First-principles data

Formula, Symmetry, Case, Functional, Remark, Result
methylated amorphous SiO2 with 2.8 × 10¹⁴ Si-CH3/cm² and 1.4 × 10¹⁴ OH/cm² (SiOCH model), -, "reaction O-H* + HfCp(NMe2)3 → O-Hf(C5H5)(NMe2)2* + HNMe2 (HfCp(NMe2)3 = (cyclopentadienyl)tris(dimethylamido)hafnium), 1.45 nm² cell", ωB97M-V//r2SCAN+rVV10, not checked against measurements; one patch of a glass that a learned potential made; the slab may have a lower form, ΔE_r for forming the adsorbed products from the non-interacting reactants -2.30 eV; overall energy change of reaction from isolated reactants to isolated products -1.61 eV; energy required to desorb the gaseous product 0.70 eV
amorphous HfO2 with 6.7 OH/nm², -, "reaction O-H* + MoCl5 → O-MoCl4* + HCl at a full inhibitor layer of butylphosphonic acid (bound by BuPO3H2 + OH* → PC4H10O3* + H2O; 3.3 per nm²), less one molecule per cell,, 1.19 nm² cell, gas at 10 Pa", transition-state theory on r2SCAN+rVV10, "not checked against measurements; a product has no bond to the surface, and might desorb; from a constrained structure, not a true saddle; one patch of a glass that a learned potential made; the separated products may be too high; with estimated vibrations", "log10 of the net rate per site in s⁻¹ at 250 °C, ignoring competing reactions 4.1; log10 of the net rate per site in s⁻¹ at 400 °C, ignoring competing reactions 3.9; log10 of the net rate per site in s⁻¹ at 550 °C, ignoring competing reactions 3.1"
wurtzite GaN with Er on 33.3% of the cation sites, -, "stress-free, one quasi-random Ga32Er16N48 cell, single domain", r2SCAN+rVV10, not checked against measurements, elastic tensor component C11 245 GPa; elastic tensor component C12 131 GPa; elastic tensor component C13 120 GPa; elastic tensor component C33 221 GPa; elastic tensor component C44 65 GPa
"Ge(100)-(2×1) with each dimer carrying OH on one atom and H on the other, OH always on the same side of the row", -, "reaction O-H* + HfCl4 → O-HfCl3* + HCl (first ligand exchange), 1.28 nm² cell", transition-state theory on ωB97M-V//r2SCAN+rVV10, r2SCAN+rVV10 missed its lab check on barriers, "log10 of the surface reaction rate constant in s⁻¹, starting from the adsorbed state, at 100 °C 1.2; log10 of the surface reaction rate constant in s⁻¹, starting from the adsorbed state, at 200 °C 3.7; log10 of the surface reaction rate constant in s⁻¹, starting from the adsorbed state, at 300 °C 5.3; log10 of the surface reaction rate constant in s⁻¹, starting from the adsorbed state, at 400 °C 6.5"
bare β-Si3N4(0001), -, "Cl atom (bonded to Si, and to Si of the surface; Cl-Si 2.28 Å, Cl-surface Si 2.28 Å) of intact adsorbed SiCl4, coverage 0.67 per nm²", HSE06 ΔSCF on r2SCAN+rVV10 geometries, "its lab check passed, but had no case like this; the surface is metastable, as it has a lower form; at best metastable, as a reacted form is lower", BE(Cl 2p3/2) relative to E_vac of the surface prior to adsorption (single-line experimental calibration) 206.13 eV
ZnGaInO4, P2/m, "nearest-neighbor V_Zn–H_i pair, Ga and Zn ordered in rows, charge -1, atom: O with 2 Ga at 1.85 Å and 1 Zn at 2.17 Å, 2.0 Å from the defect", PBEsol ΔSCF on r2SCAN geometries, such values missed their lab check, O 1s core-level shift relative to the same site in the perfect crystal -0.97 eV; O 1s binding energy minus its site-averaged value in the defect-free lattice -0.71 eV
an O vacancy holding two H in amorphous In-Ga-Zn oxide (In:Ga:Zn = 1:3:2), -, -, r²SCAN, a learned potential made the glass; not checked against measurements, "σ(E_a,min) over sites for a single metal-to-metal H hop, q = 0 0.31 eV; scatter across sites (one standard deviation) of the lowest single-hop barrier to association of two cation-bound H atoms into H2 in charge state 0 0.17 eV; s.d. among sites of the barrier for the easiest single hop taking two metal-bound hydrogen atoms to one metal-bound hydrogen atom and an OH group (defect charge 0) 0.55 eV"
acid hydrolysis of the Si–C bond in Si(OH)3-CH2CH2SiH3 (a cluster model of SiC or SiCO) by H3O⁺ in aqueous solution, -, "3 further explicit waters, etchant at 1 mol/L, dissociative path", LC-ωPBE-D3(BJ)/SMD//B3LYP-D4, "this method missed its lab check; the change with temperature is unreliable; probably too high, as the hydronium must stay beside the bond", log10 of the pseudo-first-order Eyring rate constant per bond in s⁻¹ at 80 °C and 1 mol/L etchant -16.1; log10 of the pseudo-first-order Eyring rate constant per bond in s⁻¹ at 160 °C and 1 mol/L etchant -12.4
gaseous RuMe⁻, -, "triplet, anion of: methylruthenium", PBE0-D3(BJ)//ωB97X-D3(BJ), -, E_elec(S = 2) − E_elec(S = 1) 0.33 eV
ZrN, Fm-3m, "lithium diffusion by exchange with a vacancy, on Zr's site, paired with a vacancy of Zr, rich limits set by the pure elements or spontaneous vacancies, ignoring other compounds", RPBE on r2SCAN geometries, the same calculation in r2SCAN missed its lab check; diffusion in real samples may be far faster, Q with thermal equilibrium vacancies (Zr-rich limit) 5.12 eV; Q with thermal equilibrium vacancies (N-rich limit) 3.15 eV
dissociation of adsorbed OH into adsorbed H and O on Si-terminated NiSi2(111), -, -, rev-vdW-DF2, not checked against measurements, "reaction energy relative to isolated adsorbed species, without coadsorbate interactions 0.78 eV"
undercoordinated Si atom with two Si neighbours and one O neighbour near the interface of a La-doped HfO2/SiO2 stack on Si(001), -, "0.5 Å into the Si from interface 1, the upper (001) face of Si against SiO2, total charge 0, reaction: Si• + H2 → Si-H + H", r²SCAN, "one path at one site in one model; the released atom ends up bonded, not free; may include a change elsewhere in the stack; the same calculation in HSE06 missed its lab check", forward barrier height 0.93 eV
gas-phase reaction GaH2I → GaHI + H, -, -, r2SCAN-D4//PBE0-D3(BJ), not checked against measurements, bond strength as the dissociation enthalpy at T = 298 K 309.3 kJ/mol
dissociative electron attachment to gas-phase IrCl(NH2) yielding Cl⁻ and Ir(NH2), -, -, CCSD(T)//ωB97X-D3(BJ), not checked against measurements; a ground state's spin is unsure; spin-contaminated, minimum energy thermochemically required for the reaction at 0 K 0.38 eV
"Si(100)-(2×1):H,NH2 (one of each per dimer, NH2 at the same end of every dimer in a row)", -, "band of the N-H stretch of weakly hydrogen-bonded NH bonded to two Si (one mode per cell) at the reacting site after the step N-H* + SiMe3(NMe2) → N-SiMe3* + HNMe2, 1.2 nm² cell", r2SCAN+rVV10, the product may have lower forms; rough for a hydrogen-bonded group, Morse estimate of the anharmonic vibrational wave number 3188 cm^-1
gaseous IrCp(NH3)⁺, -, cation of: ammine(cyclopentadienyl)iridium, ωB97M-V//ωB97X-D3(BJ), -, ground-state spin multiplicity (2S + 1) 2
clean Mo(110), -, "F atom (bonded to W, and to 2 Mo of the surface; one of 2 alike) of intact adsorbed WF6, coverage 0.89 per nm²", RPBE ΔSCF on r2SCAN+rVV10 geometries, "not checked against measurements; partly dissociated, with a bond stretched by over 18%; at best metastable, as a reacted form is lower", F 1s CLS vs. W-bonded F in gas-phase WF6 (WF of the adsorbate-free surface added) -4.57 eV
amorphous Al2O3 with 7.2 OH/nm², -, "reaction aniline → NHPh* + H* (by N-H scission), 1.11 nm² cell", ωB97M-V//r2SCAN+rVV10, not checked against measurements; one patch of a glass that a learned potential made; other bonds change too; the slab has a lower form, ΔE_r for forming the adsorbed products from the non-interacting reactants -0.78 eV
amorphous HfO2 on amorphous In3GaZn2O8, -, O atom (bonded to 1 Ga at 1.85 Å and 2 Hf at 2.00 to 2.15 Å; 0.4 Å into the amorphous HfO2 from the interface) in a stack, r2SCAN ΔSCF on HSE06 geometries, atoms' shifts narrowly missed their lab check; one small model of the interface; includes this model's interface dipole, E_B − ⟨E_B⟩ for O 1s (average taken inside the amorphous In3GaZn2O8) 0.53 eV
perfect crystal of fcc Cu, -, "pulled normal to (113) at 0 K with the lateral lattice held and no shear, in its smallest cell, which allows no slip, tension positive", GGA-PBEsol, -, tensile stress at 18% strain 22.1 GPa; tensile stress at 21% strain 23.1 GPa; tensile stress at 24% strain 23.7 GPa; tensile stress at 27% strain 24.0 GPa; tensile stress at 30% strain 24.0 GPa; tensile stress at 30.75% strain 24.0 GPa
"a-SiCN:H (39 at.% H, Si36N22C28H54)", -, "reaction Si-N + CH3OH → Si-OCH3 + H-N of one molecule with one Si-N bond, at one 1.77 Å bond picked for a low transition state, with the attacked Si bonded to 2 N and 2 C, and the leaving N to 1 H and 2 Si at angles of 116° and 118° to the bond, at the transition state", r2SCAN+rVV10, the glass is a bond-switching model; the attacked bond doesn't fully break, net atomic charge on the attacked Si (Bader) 2.89 e; q_Bader(leaving N) -1.83 e; q_Bader(O of the molecule) -1.29 e; q_Bader(transferred H) 0.58 e
gas-phase dissociative ionization e⁻ + BMe2(NH2) → BMe(NH2) + CH3⁺ + 2 e⁻, -, -, PBE0-D3(BJ)//ωB97X-D3(BJ), not checked against measurements, minimum energy thermochemically required for the reaction at 0 K 14.29 eV
beta-Ga2O3, -, "point defect Co_Ga, charge +1, spin 1/2, on the Ga site with 6 O at a mean 2.00 Å, about Cs symmetry, nucleus: Ga with 4 O at 1.83 to 1.91 Å, 3.4 Å from the atom with the most spin, mean of 2 alike", PBEsol on HSE06 geometries, -, e²qQ/h for ⁶⁹Ga 20.2 MHz; spin-up minus spin-down electron count in the atom's Voronoi cell 0.000 electrons
InN, -, point defect As_N, HSE, this method missed its lab check, max. stable charge state q 1 e; lowest value of q among the stable charge states 0.00 e